According to r²SCAN+U+rVV10, MnPuI₆ (P3̄1m, #162) has a size of the spin moment per manganese atom with spin-orbit interaction included of 4.58 μ_B and a size of the spin moment per plutonium atom with spin-orbit interaction included of 4.14 μ_B. At the r²SCAN+U level, FrMgNiF₆ (Imma, #74) shows a size of the spin moment per nickel atom with spin-orbit interaction included of 0.90 μ_B. According to r²SCAN+U, TlMnCr₂O₈ (C2/m, #12) has a size of the spin moment per manganese atom with spin-orbit interaction included of 3.29 μ_B. According to r²SCAN+U, Cs₂RbUCl₆ (Pmmn, #59) has a size of the spin moment per uranium atom with spin-orbit interaction included of 2.60 μ_B and a total spin magnetic moment with spin-orbit coupling of 2.90 μB per formula unit. According to r2SCAN, NaNiUS₄ (P2₁/m, #11) has a size of the spin moment per nickel atom with spin-orbit interaction included of 1.00 μ_B and a size of the spin moment per uranium atom with spin-orbit interaction included of 1.43 μ_B. According to r²SCAN+rVV10, Fr2EuBr4 (I4/mmm) has a size of the spin moment per europium atom with spin-orbit interaction included of 6.84 μ_B and a total spin magnetic moment with spin-orbit coupling of 6.98 μB per formula unit. According to r2SCAN, Cs₃LiIrO₄ (C2/c, #15) has a size of the spin moment per iridium atom with spin-orbit interaction included of 1.13 μ_B and a size of the spin moment per oxygen atom with spin-orbit interaction included of 0.26 μ_B. According to r2SCAN, NiCrTe₃ (R3̄, #148) has a size of the spin moment per nickel atom with spin-orbit interaction included of 0.84 μ_B, a size of the spin moment per chromium atom with spin-orbit interaction included of 3.29 μ_B and a total spin magnetic moment with spin-orbit coupling of 4.09 μB per formula unit. At the r²SCAN+U+rVV10 level, Mn₂AtBr₃ (P3̄m1, #164) shows a size of the spin moment per manganese atom with spin-orbit interaction included of 4.56 μ_B. At the r2SCAN level, CsRuOsO6 (Imma) shows a size of the spin moment per ruthenium atom with spin-orbit interaction included of 1.13 μ_B and a size of the spin moment per osmium atom with spin-orbit interaction included of 0.43 μ_B. According to r2SCAN, VCo2Pt8 (C2/m) has a size of the spin moment per vanadium atom with spin-orbit interaction included of 1.38 μ_B, a size of the spin moment per cobalt atom with spin-orbit interaction included of 2.15 μ_B, a size of the spin moment per platinum atom with spin-orbit interaction included of 0.20 μ_B and a total spin magnetic moment with spin-orbit coupling of 4.11 μB per formula unit. According to r2SCAN, CrPt₅As (P4/mmm, #123) has a size of the spin moment per chromium atom with spin-orbit interaction included of 3.29 μ_B and a total spin magnetic moment with spin-orbit coupling of 3.47 μB per formula unit.